Formula, Space group, System, Method, Remark, Result
amorphous SiO2 surface bearing 4.1 OH groups per nm², -, "pentakis(dimethylamido)tantalum adsorbed, 1.45 nm² supercell", rev-vdW-DF2//r2SCAN+rVV10, not checked against measurements; one patch of a glass that a learned potential made; the slab has a lower form, ΔE_ads for the molecularly adsorbed state (negative = stable) -1.12 eV
Al1 N1, P63mc, "ordered substitutional alloy with S occupying 1/8 of the N sites, B4 parent lattice, cell formula Al8N7S, cell symmetry P3m1, total charge 0, shear plane (10-10), shear direction [-12-10], all other stresses zero", DFT (r2SCAN), "run without spin, though a magnetic state lies lower at the highest stress", Cauchy shear stress τ under 21% shear deformation 17.9 GPa; Cauchy shear stress τ under 22.8% shear deformation 18.0 GPa; Cauchy shear stress τ under 24.5% shear deformation 17.8 GPa; Cauchy shear stress τ under 28% shear deformation 15.7 GPa
C1 Mo2, Pbcn, "vacancy-mediated Ni diffusion, Mo-site substitution plus Mo vacancy, a < c < b cell convention", optB86b-vdW on r2SCAN geometries, the same calculation in r2SCAN missed its lab check; a lower path may be missing, Q at fixed vacancy concentration 2.31 eV
"H transfer to the surface, SiH2OC(CH3)(CHC(CH3)(O))* → SiHOC(CH3)(CHC(CH3)(O))* + H*, on Si-terminated NiSi2(111)", -, -, harmonic transition-state theory on RPBE//rev-vdW-DF2, -, "200 °C forward rate constant, log10(k/s⁻¹) 8.0; 300 °C forward rate constant, log10(k/s⁻¹) 8.8; 400 °C forward rate constant, log10(k/s⁻¹) 9.4; log10 kb (s⁻¹ per site, unit coverages) at 300 °C 6.8"
hydrogenated amorphous silicon nitride (SiN:H) with 20% H (modelled as Si44N62H26), -, "one NO molecule, at one cell's lowest site, centred 1.69 Å from the nearest atom of the undisturbed glass, closest contact N to N 2.11 Å", r2SCAN+rVV10, not checked against measurements; the glass is a bond-switching model; the search can miss sites where the gas takes an electron or reacts, "solution energy (relative to the free gas, negative if bound) 0.08 eV; ZPE correction to the solution energy 0.05 eV"
gas-phase dissociation c-C4F8O⁺ → C4F7O⁺ (SMILES F[C]1OC(F)(F)C(F)(F)C1(F)F) + F, -, parent molecule: octafluorotetrahydrofuran, ωB97M-V//ωB97X-D3(BJ), not checked against measurements, energy of dissociation at 0 K 1.63 eV
TaN, P-6m2, "WC-type structure, in tension along [0001], other stresses relaxed", DFT (r2SCAN), not checked against measurements; approximate; only a few wavevectors were tested, critical true stress σc (phonon instability occurs first) 88.2 GPa; nominal tensile strain at the onset of instability 15.2 %
gas-phase reaction CdMe2 + NH3 → CdMe(NH2) + CH4, -, -, CCSD(T)//PBE0-D3(BJ), not checked against measurements, "molar enthalpy of reaction, Δ_rH_m, at 298 K -20.0 kJ mol⁻¹"
a 4-atom W cluster on bare TaC(100), -, "lowest form found, unreacted with the surface", r2SCAN+rVV10, this method missed its lab check, "energy gain per atom on clustering of isolated adatoms (positive if clustering is favourable) 2.06 eV; E_(N−1) + E1 − EN (adsorbed clusters and isolated adatom) 3.69 eV; excess energy per atom relative to the bulk metal 2.00 eV; mean adsorption energy per atom relative to free atoms (positive = exothermic) 6.35 eV; E_frag (2 + 2 atoms, fragments adsorbed) 3.53 eV"
amorphous CaMgSi2O6, -, "reaction Mg-O + H2O → Mg-OH + H-O of one molecule with one Mg-O bond, at one 2.01 Å bond picked as typical, with the attacked Mg bonded to 6 O, and the leaving O to 1 Si, 2 Mg and 1 Ca at angles of 100°, 110° and 126° to the bond", PBE0-D3(BJ) on r2SCAN+rVV10 geometries, not checked against measurements; a learned potential made the glass; other bonds change too; the search is unsure in glasses with a metal, E(pre-reaction complex) − E(empty glass) − E(free molecule) 0.09 eV
hydroxylated monoclinic HfO2(-111) slab carrying 2.3 bridging and 2.3 terminal OH groups per square nanometer, -, "band of the antisymmetric C-H stretch of CH3 bonded to O (6 modes per cell) at the reacting site after the step O-H* + Hf(OMe)4 → O-Hf(OMe)3* + MeOH, cell area 1.3 nm²", r2SCAN+rVV10, the product may have lower forms, average length of the bonds undergoing the stretching vibration 1.095 Å; longitudinal Cartesian force constant between the bonded atoms 29.3 eV/Å²
gas-phase reaction [Cu(OiPr)]2 → 2 Cu(OiPr), -, -, ωB97M-V//PBE0-D3(BJ), "not checked against measurements; unsure, as CCSD(T) disagrees", ΔH_diss(298 K) 217.3 kJ mol⁻¹; reaction free energy at 298 K and 1 bar 162 kJ mol⁻¹; reaction free energy at 500 K and 1 bar 122 kJ mol⁻¹; reaction free energy at 700 K and 1 bar 84 kJ mol⁻¹
surface dissociation step Al(CH2CHCH2)Cl2* + * → Al(CH2CHCH2)Cl* + Cl* on Al/Ir-terminated IrAl(110), -, -, optB88-vdW//rev-vdW-DF2, the same calculation in rev-vdW-DF2 missed its lab check, energy barrier for the surface reaction from the adsorbed initial state 0.23 eV; transition-state energy referenced to the vapour-phase reactant -2.54 eV
pristine Mo(110), -, "reaction Hf(NMe2)4 → C8H23HfN4* + H* (by C-H scission; Hf(NMe2)4 = tetrakis(dimethylamido)hafnium) at a full inhibitor layer of acetic acid (bound by AcOH → C2H3O* + O* + ½ H2; 3.9 per nm²), in-plane cell area 1.54 nm², pressure of the gas 10 Pa", transition-state theory on rev-vdW-DF2//r2SCAN+rVV10, "not checked against measurements; a product has no bond to the surface, and might desorb; assumes that the H is carried off; with estimated vibrations", "log10 of the net rate per site in s⁻¹ at 150 °C, ignoring competing reactions -8.1; log10 of the net rate per site in s⁻¹ at 250 °C, ignoring competing reactions -7.7; log10 of the net rate per site in s⁻¹ at 350 °C, ignoring competing reactions -7.4"
"N (interstitial) at the CSL interface between WSi2(110) (tetragonal) and TaN(0001) (WC prototype, Ta-terminated)", -, "lowest-energy site, one solute atom per 0.71 nm², 4:9 surface unit cell match, twist angle 0.2°, TaN strain 3.1% and 2.3%", DFT (r2SCAN), "an idealized interface, with no sites tried inside the TaN", d_min(N-Ta) at the N solute 2.05 Å; d_min(N-Si) at the N solute 2.05 Å; d_min(N-W) at the N solute 2.11 Å; net Bader charge of the N solute -1.76 e; V_Vor(N solute) 10.2 Å^3
amorphous In-Ga-Zn-O (In:Ga:Zn = 1:4:1), -, "Ga atom (neighbours O at 1.83, 1.86, 1.88 and 1.91 Å; nearest metal Ga at 2.99 Å; 3.99 Å from the defect) at an O vacancy (charge +2; the missing O was bonded to 1 In and 2 Ga; nearest metals Ga at 2.6 Å, In at 2.7 Å, Ga at 3.1 Å, Ga at 3.3 Å and Zn at 3.4 Å)", r2SCAN ΔSCF, "not checked against measurements; a learned potential made the glass; includes a lasting rearrangement of the glass; without the cell's charged background, about 0.2 eV higher per unit of positive charge", Ga 2p core-level binding energy shift relative to the Ga average in the defect-free film 0.37 eV
Si adatom on the Ru(0001) surface with an initial O areal density of 11.8 nm⁻², -, surface cell area 1.02 nm², rev-vdW-DF2, -, net Bader charge of the adsorbate 0.61 e; work-function difference between the surface with and without the adsorbate -0.22 eV; highest harmonic wavenumber of the adsorbate 330 cm-1
vacuum-separated HfO2 (001) slab containing 6 cation planes and constructed from the non-centrosymmetric orthorhombic structure (space group Pca2_1), -, "polar axis c, 1×2 cell, with 2 × (OH⁻ added on the positive face and H⁺ added on the negative face), doped with 1 Al for Hf and 1 interstitial H per 52 Å² cell, dopants in the outermost cation layer at the polarization's negative face", r2SCAN on r2SCAN+rVV10 geometries, not checked against measurements, "solution energy (corundum and H2O consumed, monoclinic HfO2 formed) -0.976 eV per Al"
"InGaZnO4 (amorphous, quench rate = 270 K/ps)", -, "Ga atom (with a share of the trapped electrons; neighbours O at 1.81, 1.84, 1.84 and 1.93 Å; nearest metal In at 3.00 Å; 2.29 Å from the defect) at an O vacancy (charge 0; the missing O was bonded to 1 In, 1 Ga and 2 Zn; nearest metals In at 1.6 Å, Zn at 1.8 Å, Ga at 2.3 Å, Zn at 2.8 Å and Ga at 3.4 Å)", HSE06 on r2SCAN geometries, such values missed their lab check; a learned potential made the glass, quadrupole interaction constant C_Q of the ⁷¹Ga nucleus 21.0 MHz; EFG asymmetry parameter η 0.21
polar orthorhombic (Pca21) Hf0.5Zr0.5O2 with Ca on 6.25% of the cation sites and compensating vacancies on 3.12% of the O sites, -, "(001) film at 0% biaxial strain, one quasi-random Hf15Zr15Ca2O62 cell, single domain, axis 1 the long one and 3 along the polarization as counted from fluorite", r2SCAN+rVV10, not checked against measurements, "out-of-plane d33,f of a substrate-clamped film -3.22 pm/V"
reaction of [AsO2(OH)2]⁻ with H4SiO4 in water to give [AsO2(H3SiO4)(OH)]⁻ and H2O, -, "ligand, in any protonation state: silicate", ωB97M-V/SMD//B3LYP-D4 with no outer waters, "not checked against measurements, and ωB97M-V/SMD's mean absolute error on binding constants is 8.1 log units", log10 equilibrium constant (25 °C) -0.4; ΔG° of reaction at 25 °C 2.5 kJ mol⁻¹
gas-phase reaction BiH2(NHtBu) → BiH + tBuNH2, -, -, PBE0-D3(BJ), -, "absolute value of the TS imaginary frequency 1441 cm-1; interatomic distance between bismuth and hydrogen in the transition state, for the bond that breaks 1.875 Å; interatomic distance between bismuth and nitrogen in the transition state, for the bond that breaks 2.294 Å; N···H separation in the TS structure for the nascent bond 1.511 Å"
amorphous indium-zinc oxide (1:5 In:Zn), -, "O atom (bonded to 4 Zn at 1.93 to 2.03 Å), defect-free, melt-quenched sample 2", r2SCAN with semicore states, such values missed their lab check; a learned potential made the glass, electric quadrupole coupling constant C_Q of the O-17 nucleus -2.13 MHz
FCC Rh (111) / C11b MoSi2 (110) heterostructure, -, "ordered bottom → top, 3:1 lateral supercell, strained ≤1.6%, close-packed directions in parallel", DFT (PBEsol), the same calculation in r2SCAN missed its lab check; an idealized interface, work of adhesion between the lower Rh and the upper MoSi2 4.94 J/m^2